At the AM05 level, a P substitutional on Ge (PGe) (site 1 of 4) in ordered Ge0.875Si0.125 in P-4m2 (1 in every 28 substituted) shows a calculated electronic gap between occupied and empty levels of 0.000 eV.

At the optB88-vdW+U level, a vanadium substitutional on Pb in beta-O2Pb in P42/mnm (1 in every 8 substituted) shows a calculated electronic gap between occupied and empty levels of 0.000 eV.

According to HSE06, a Sb substitutional on Se (SbSe) in AgGaSSe in I212121 (with 10% antimony) has a calculated electronic gap between occupied and empty levels of 0.796 eV, a cell spin magnetic moment of 1 μB and a highest spin magnetic moment among all atomic sites of 0.397 μB.

At the HISS level, a Pb substitutional on In (PbIn) in HInO2 in P213 (1 in every 8 substituted) shows a calculated electronic gap between occupied and empty levels of 0.788 eV, a cell spin magnetic moment of 1 μB and a highest spin magnetic moment among all atomic sites of 0.231 μB.

At the HSE06 level, a Sb substitutional on Se (SbSe) (next to 1 Ge, 3 Li and 2 Zr) in GeLi2Se4Zr in P2/m (1 in every 16 substituted) shows a calculated electronic gap between occupied and empty levels of 0.000 eV.

According to DD-RSH-CAM, a Fe substitutional on Mo (FeMo) in rocksaline MgMoN2 (1 in every 8 substituted) (remark: doubtful: the moment doesn't fit the electron count, so bands are partly filled on this k-mesh) has a calculated electronic gap between occupied and empty levels of 0.000 eV, a cell spin magnetic moment of 2.222 μB and a highest spin magnetic moment among all atomic sites of 4.009 μB.

According to HSE06, GeSe3Sn2 in P3m1 has a calculated electronic gap between occupied and empty levels of 0.166 eV.

At the Hartree-Fock level, a neutral Li interstitial in double perovskite Ba2MoNiO6 in Fm-3m (40-atom cell) (remark: not the ground state; doubtful: the k-mesh, or the interpolation on it, may be too coarse) shows a calculated electronic gap between occupied and empty levels of 2.526 eV.